First-principles data

At the HSE level, CsLiCuAgBr₄ (No. 5) shows an energy of mixing from CsLiCu2Br4 and CsLiAg2Br4 in the I222 structure of 1.197 meV/atom.